Computed values

[PBEsol ΔSCF on r2SCAN+rVV10 geometries] F-terminated amorphous HfO2 (6.7 F nm⁻²), Si atom (bonded to N and 3 C; one of 2 alike) of intact adsorbed SiMe3(NHSiMe3), coverage = 0.84/nm2 (remark: its lab check passed, but had no case like this; one small patch, and a learned potential made the glass; the surface is metastable, as it has a lower form): BE(Si 2p3/2) relative to E_vac of the surface prior to adsorption (single-line experimental calibration) = 106.28 eV
[HSE06] near-interface C_Si defect in SiO2/4H-SiC(1-100), a-SiO2 side, 0.3 Å from interface 1, local coordination 1 C + 3 O (remark: one site in one model; shallow levels aren't counted; includes a wider rearrangement of the stack; involves a charge that breaks a bond of the interface's own): equilibrium charge state for EF = E_VBM of 4H-SiC = 0.00 e, stable charge state at the CBM of 4H-SiC = -2 e
[LAK on r2SCAN geometries] Ga-Zn-O in the amorphous phase (Ga:Zn at. ratio 2:1), Ga atom (neighbours O at 1.86, 1.87, 1.87 and 1.88 Å; nearest metal Zn at 2.83 Å; 4.24 Å from the defect) at an O vacancy holding one H (charge 0; as H on metal; the missing O was bonded to 2 Ga and 1 Zn; nearest metals Zn at 1.7 Å, Ga at 1.8 Å, Ga at 2.2 Å, Zn at 3.8 Å and Zn at 3.8 Å) (remark: a learned potential made the glass; the structure isn't a minimum in HSE06; it may ionize in a larger cell; this form is never the stable one in HSE06): Ns↑ − Ns↓ in the atom's PAW sphere = 0.007 electrons, p-orbital spin population in the atom's PAW sphere = 0.004 electrons, d-orbital spin population in the atom's PAW sphere = 0.001 electrons
[r2SCAN] Ga-Zn-O in the amorphous phase (Ga:Zn at. ratio 1:1), Ga atom (bonded to 5 O; to 4 O without the defect; 3.92 Å from the defect) at interstitial H (charge -1; as a hydroxyl; nearest metals Ga at 2.5 Å, Zn at 2.6 Å, Zn at 2.7 Å, Ga at 2.7 Å and Ga at 3.6 Å) (remark: not checked against measurements; a learned potential made the glass; metals trap two of the electrons; includes a lasting rearrangement of the glass; without the cell's charged background, about 0.2 eV higher per unit of positive charge; with the core hole its sign may differ): initial-state ΔBE(Ga 1s) vs. the Ga mean in the defect-free film = -0.56 eV, Ga 1s BE shift (initial state only, same atom, defective minus pristine) = -0.28 eV
[rev-vdW-DF2] clean Ni(111) single-crystal surface, ordered monolayer of the alcohol C10H5F17O (R-OH → RO* + ½ H2, R = 1H,1H,2H,2H-perfluorodecyl), Γ = 3.21 molecules nm⁻², 1/cell (remark: this kind of calculation missed its lab check; such tilts were far too large): chain tilt with respect to the substrate normal = 44 deg
[r2SCAN] wurtzite GaN [P63mc], Al on Ga's site next to interstitial N, charge +1, Cs symmetry, local vibrational mode: the 5th highest of 6, in a phonon gap: mode kinetic energy fraction on the defect Al = 0.46, KE(N)/KE(mode) for N at 1.86 Å from defect Al (higher ratio of 2 such atoms) = 0.08, fraction of the mode's kinetic energy on a nearby Ga atom (larger contribution of 2 such atoms) = 0.07, normalised kinetic energy distribution (KED) weight of the Ga atom contributing less to the mode out of 2 nearby = 0.07, mode kinetic energy fraction on N at 1.86 Å from the defect Al atom (lower value of 2 such neighbors) = 0.07, mode kinetic energy fraction on the defect N = 0.04
[r2SCAN on r2SCAN+rVV10 geometries] amorphous SiO2 with 4.1 OH groups/nm², surface O atom (bonded to H and Si, and to Nb of the adsorbate; level with the adsorbate-free surface's top heavy atom) beside the adsorbed product of the step O-H* + O-NbF4* → (O)2NbF3* + HF (earlier: NbF5 monomer binds at O-H and loses F as HF), coverage = 0.69/nm2 (remark: one small patch, and a learned potential made the glass; the surface is metastable, as it has a lower form; the product may have lower forms): net Bader charge of the oxygen atom in the ground state = -1.42 e, Q_Bader of O (final state, incl. core-hole charge) = -0.98 e
[optB88-vdW//rev-vdW-DF2] HCOOH* → HCO* + OH* on Mo(110) precovered with 5.3 I atoms/nm², 1.12 nm² surface supercell (remark: the same calculation in rev-vdW-DF2 missed its lab check on clean surfaces' barriers; the layer rearranges into a higher form than its reference, and a lower one may exist; any barrier to entering the layer is left out): transition-state energy relative to the gas-phase reactant = -0.56 eV
[RPBE//r2SCAN+rVV10] Cl-covered Ge(110), reaction SiH3(g) + Cl* → SiH3Cl(g) (abstraction by a radical) at a surface Ge atom, 1.36 nm² cell (remark: r2SCAN+rVV10 missed its lab check on barriers; includes the strain of a crowded layer; no saddle was found): effective energy barrier including the desorption step (largest climb from any state to any later state) = 0.00 eV
[ωB97X-D3(BJ)] gas-phase TS for protolytic formation of VO(NH2NH)Cl2 from VOCl3 and N2H4 with release of HCl, along the singlet reaction coordinate: imag. freq. (abs. value) = 32 cm-1, d(Cl–H) of the additional bond between the reactants = 1.96 Å, Cl-H Mayer bond order (extra bond between the reactants) = 0.27, Hirshfeld fragment charge (first reactant) = -0.48 e
[PBE0-D3(BJ)//ωB97X-D3(BJ)] gas-phase dissociation MnCp(CO)(N2) → Mn(CO)(N2) + Cp (remark: not checked against measurements; a ground state's spin is unsure): ΔE_diss(0 K) = 3.22 eV
[DD-r2SCAN] sapphire (alumina), chlorine–zirconium complex (Cl_O–Zr_Al), lowest-energy structure taken separately for each charge (remark: the spin is unsure; the supercell may bias an open shell's anisotropy; not checked against measurements): lowest eigenvalue of the elastic dipole tensor in charge state 0 (positive for lattice expansion) = 31.0 eV, intermediate principal elastic dipole component, charge 0 (sign convention: positive = expansive) = 44.4 eV, largest principal value of the elastic dipole tensor in charge state 0 (positive for lattice expansion) = 51.1 eV
[LDA] perovskite (BaTiO3)_8 containing 4 Ba-site Sr and 4 Ti-site Hf, single-domain crystal at 0 K modeled by one zero-stress SQS, strain held fixed, space group P1, pseudocubic lattice constants a ≤ b ≤ c (remark: the same calculation in r2SCAN+rVV10 missed its lab check; the cell is polar, so this may be a frozen ferroelectric's response): smallest eigenvalue of the static dielectric tensor = 47.1, second-largest principal static dielectric constant = 58.6, maximum static dielectric eigenvalue ε_max = 65.1
[DD-PBE0 on HSE06 geometries] zircon-type hafnium silicate, titanium–yttrium complex (Ti_Hf–Y_Hf), charge 0, spin 1/2, about C1 symmetry, nucleus: Si with 4 O at 1.58 to 1.67 Å, 1.67 Å from the atom with the most spin: Voronoi spin population of the atom = -0.004 electrons
[rev-vdW-DF2] H atom transfer from adsorbed CH3CH(CH3)NH2 to the Al-terminated NiAl(100) surface, leaving CH3CH(CH3)NH* (remark: this method missed its lab check): intrinsic activation energy of the surface step, from the adsorbed reactant = 0.80 eV, transition-state energy relative to the gas-phase reactant = -0.71 eV
[harmonic transition-state theory on rev-vdW-DF2] reaction Rh(acac)(cod)* → Rh(cod)* + acac* on Rh(111) precovered with 23.5 B per nm², 1.57 nm² cell, acac: acetylacetonate, cod: 1,5-cyclooctadiene (remark: this method missed its lab check on clean surfaces' barriers; the layer has a lower arrangement that the search missed; the barrier may be far too high, as the path may not begin at the reactant's lowest pose; the saddle has no imaginary mode on a rigid slab; the surface itself rearranges; the search may have missed a lower arrangement of the layer; DFT didn't follow the whole path; the saddle is mainly another motion than the bond's breaking; may be too fast, as any rise to the separated fragments isn't counted): log₁₀ of the surface reaction probability per collision from the gas phase at 300 °C = 0.0